Computed values

CrSe2 in R3m by r2SCAN+rVV10 -> nearest neighbours (Cr–Se) 2.47 Å
La6Sn2BiTe3 in C2/m by r2SCAN+rVV10 -> nearest neighbours (La–Sn) 3.19 Å, nearest neighbours (La–Bi) 3.26 Å, nearest neighbours (La–Te) 3.29 Å
CrMnRhGa in F-43m by DFT (r2SCAN) -> nearest neighbours (Cr–Ga) 2.62 Å, nearest neighbours (Mn–Rh) 2.62 Å
YMg14Cu in P-6m2 by DFT (r2SCAN) -> nearest neighbours (Mg–Cu) 2.98 Å, nearest neighbours (Mg–Mg) 3.04 Å, nearest neighbours (Y–Mg) 3.20 Å